First-principles data

Compound & Symmetry & System & Theory & Result \\
\hline
tetragonal KLiO & P4/nmm, tetragonal & - & r2SCAN+rVV10 & volumetric mass density 2.71 g/cm³; energy relative to competing phases 8 meV per atom; cohesion energy 3.40 eV/atom \\
rhombohedral NiSi8 & R3m, rhombohedral & - & r2SCAN meta-GGA & volumetric mass density 2.90 g/cm³; energy relative to competing phases 73 meV per atom; cohesion energy 4.71 eV/atom; DOS at the Fermi level 0.15 per eV per atom \\
CdN2 & Pnnm & no spin & r2SCAN+rVV10 & volumetric mass density 6.17 g/cm³; cohesion energy 3.23 eV/atom; DOS at the Fermi level 0.305 per eV per atom \\
tetragonal Na7Te2F3 & P4/mmm, tetragonal & - & r2SCAN meta-GGA & volumetric mass density 3.35 g/cm³; energy relative to competing phases 31 meV per atom; cohesion energy 3.24 eV/atom \\